Computed values

Within r2SCAN+rVV10, cubic InAs(110) covered by cubic BaS(100), fit 2 is found to have an ideal work of separation of 0.483 J/m^2, a minimum interfacial distance of 2.71 Å and an interface dipole (ID) of -1.86 eV.
Fm-3m HfO2(111) on Fm-3m SrO(100) was studied in r2SCAN+rVV10 with HSE06 band edges, where its valence-band offset (film minus the substrate) equals -1.35 eV and its conduction-band offset (film minus the substrate) equals -0.689 eV.
monolayer α-In2Se3 (tetrahedral In down) on Hf(10-10) was studied in r2SCAN+rVV10 with HSE06 band edges (remark: the sheet didn't stay whole; this method failed a lab check: a barrier's change between two contacts, against spectra), where its n-type barrier height equals 0.423 eV and its p-type barrier height equals 1.11 eV.
Within r2SCAN+rVV10, cubic RuAl(100) covered by orthorhombic MoGe<sub>2</sub>(001) is found to have an ideal work of separation of 5.70 J/m^2, a minimum interfacial distance of 2.34 Å and a contact potential difference Φ(film) − Φ(substrate) of -0.202 eV.
Within r2SCAN+rVV10 with HSE06 band edges, cubic La<sub>2</sub>Zr<sub>2</sub>O<sub>7</sub>(110) covered by tetragonal Ga<sub>2</sub>AsP(112) [zincblende (110)] is found to have a valence-band offset (film minus the substrate) of 2.95 eV and a conduction-band offset (film minus the substrate) of -0.833 eV.
P63mc BeO(11-20) on P42/mnm MgF2(100) was studied in r2SCAN+rVV10, where its ideal work of separation equals 1.14 J/m^2, its minimum interfacial distance equals 1.62 Å and its interface dipole (ID) equals -0.531 eV.
Within r2SCAN+rVV10 with HSE06 band edges, orthorhombic Sr<sub>3</sub>Sn<sub>2</sub>O<sub>7</sub>(100) covered by cubic GaAs(100) is found to have a valence-band offset (film minus the substrate) of 3.14 eV and a conduction-band offset (film minus the substrate) of 0.316 eV.
Within r2SCAN+rVV10 with HSE06 band edges, cubic RbHgF<sub>3</sub>(110) covered by rhombohedral CdCN<sub>2</sub>(01-12) is found to have a valence-band offset (film minus the substrate) of 1.45 eV and a conduction-band offset (film minus the substrate) of 2.83 eV.
Within r2SCAN+rVV10, cubic ZnS(110) covered by cubic TiN(100) is found to have a minimum interfacial distance of 2.64 Å and an interface dipole (ID) of -1.19 eV.
Within r2SCAN+rVV10 with HSE06 band edges, the cubic TbMg(100)/tetragonal Cu<sub>2</sub>ZnSnSe<sub>4</sub>(100) contact (remark: this method failed a lab check: a barrier's change between two metals on one substrate; 4f levels left out) is found to have an n-type barrier height of 0.262 eV and a p-type barrier height of 0.501 eV.
Within r2SCAN+rVV10, cubic BP(111)B covered by cubic ZrO<sub>2</sub>(111), fit 2 is found to have an ideal work of separation of 1.67 J/m^2, a minimum interfacial distance of 1.60 Å and an interface dipole (ID) of -1.98 eV.
Within r2SCAN+rVV10, a Sn(100) coating on SrF<sub>2</sub>(110) (fluorite structure) is found to have an interfacial distance of 2.50 Å.
cubic Na<sub>2</sub>Se(110) covered by hexagonal Mg(0001), fit 3 was studied in r2SCAN+rVV10 (remark: this method failed a lab check: work of separation), where its ideal work of separation equals 0.474 J/m^2.
Within r2SCAN+rVV10, cubic BeS(110) covered by cubic Li<sub>3</sub>NbO<sub>4</sub>(110) is found to have an ideal work of separation of 0.526 J/m^2, a minimum interfacial distance of 1.58 Å and an interface dipole (ID) of -1.41 eV.
Within r2SCAN+rVV10, cubic Li<sub>2</sub>AgSb(110) covered by rhombohedral Ba<sub>3</sub>V<sub>2</sub>O<sub>8</sub>(01-12) is found to have an ideal work of separation of 0.755 J/m^2, a minimum interfacial distance of 1.85 Å and an interface dipole (ID) of -1.93 eV.
TaGe<sub>2</sub>/Si(110) was studied in r2SCAN, where its interfacial energy γ equals 0.908 J/m^2.
Within r2SCAN+rVV10 with HSE06 band edges, F-43m BN(111)B on P4bm Ba2TiSi2O8(100) is found to have a valence-band offset (film minus the substrate) of 3.46 eV and a conduction-band offset (film minus the substrate) of 3.40 eV.
Within r2SCAN+rVV10, tetragonal Mn<sub>2</sub>Au(001) covered by cubic Li(100), fit 2 is found to have an ideal work of separation of 2.38 J/m^2, a minimum interfacial distance of 2.61 Å and a contact potential difference Φ(film) − Φ(substrate) of -1.59 eV.
Mg<sub>4</sub>Te<sub>3</sub>Se (space group P-4m2, #115) was studied in r2SCAN+rVV10, where its E<sub>form</sub> equals -1.1 eV per atom.
Within r2SCAN+rVV10, monoclinic As<sub>2</sub>Te<sub>3</sub>(201) covered by orthorhombic Rb<sub>2</sub>PtS<sub>2</sub>(001), fit 2 is found to have an ideal work of separation of 0.362 J/m^2, a minimum interfacial distance of 3.52 Å and an interface dipole (ID) of -2.55 eV.
a Ca(001) coating on Ti<sub>2</sub>N(101) (anti-rutile structure) was studied in r2SCAN+rVV10, where its ideal work of separation equals 1.80 J/m^2, its work of adhesion W<sub>ad</sub> (at most 2γ_metal) equals 1.10 J/m^2, its θ<sub>c</sub> equals 0 ° and its interfacial distance equals 2.11 Å.
cubic InAs(110) covered by rhombohedral Sr<sub>2</sub>NI(10-14) was studied in r2SCAN+rVV10 with HSE06 band edges, where its valence-band offset (film minus the substrate) equals -0.316 eV and its conduction-band offset (film minus the substrate) equals 2.19 eV.
Within r2SCAN+rVV10, hexagonal V<sub>2</sub>AlC(0001) covered by hexagonal WN(0001) is found to have an ideal work of separation of 7.69 J/m^2, a minimum interfacial distance of 2.77 Å and a contact potential difference Φ(film) − Φ(substrate) of 0.356 eV.
hexagonal Hf(0001) covered by hexagonal MoP(0001) was studied in r2SCAN+rVV10, where its ideal work of separation equals 5.92 J/m^2, its minimum interfacial distance equals 2.63 Å and its contact potential difference Φ(film) − Φ(substrate) equals 1.32 eV.